Computed values

We ran r²SCAN+rVV10 on CdCl6GeSr in #102 and found that its mean electron mass is 0.85 electron masses.
We ran r²SCAN+U on BaCuFeLuO5 in #99 and found that its mean electron mass is 1.00 electron masses.
When LiNaS3U in #11 is calculated with DFT-r2SCAN, the mean electron mass is 7.50 electron masses.
We ran r²SCAN+rVV10 on AlAs3NaSr2 in #12 and found that its mean electron mass is 0.42 electron masses.
When C15H17ClN2O in #2 is calculated with r²SCAN+rVV10, the mean electron mass is 15.00 electron masses.
When F8Pb2Re in #2 is calculated with r²SCAN+rVV10, the mean electron mass is 20.00 electron masses.
When La3YV4O16 in C222 is calculated with DFT-r2SCAN, the mean electron mass is 1.30 electron masses.
When As2HgS4 in #12 is calculated with r²SCAN+rVV10, the mean electron mass is 0.41 electron masses.
We ran HSE06+SOC on tetradymite (Bi2Te2S) in R-3m and found that its mean electron mass is 0.11 electron masses.
We ran DFT-r2SCAN on O12Pu4Sr in #12 and found that its mean electron mass is 6.10 electron masses.
We ran DFT-r2SCAN on AgCl6LiRu in #163 and found that its mean electron mass is 7.00 electron masses.
When Br2F2GeTl2 in #139 is calculated with DFT-r2SCAN, the mean electron mass is 0.48 electron masses.